We ran r2SCAN on Mn replacing Mo at the (103)[010] STGB in C11b MoSi$_2$ (substituting on the most compressed Mo site, one solute atom per 0.99 nm²) (remark: not checked against measurements) and found that its segregation energy relative to a substitutional site in bulk MoSi$_2$ (negative = favorable segregation) is -0.19 eV.
When substitutional As on Si sites at the MoSi$_2$(110)/TiN(111) interface (tetragonal MoSi$_2$, Ti-terminated TiN) (substituting on the most open Si site, one solute atom per 0.71 nm², matched at 4:9 surface cells, rotated by 0.1°, TiN strained by 0.9% and 0.6%) is calculated with r2SCAN (remark: not checked against measurements; an idealized interface, with no sites tried inside the TiN), the segregation energy relative to a substitutional site in bulk MoSi$_2$ (negative = favorable segregation) is -0.31 eV.